| compound | space group | system | method | volume [Å³ per atom] |
|---|---|---|---|---|
| NbSiO4 | Cmmm | pressurized to 3 GPa | PET-OMAD-S (machine-learned potential) | 9.6 |
| Hg2Mg2Se3Te | P3m1 | - | PBE | 30.5 |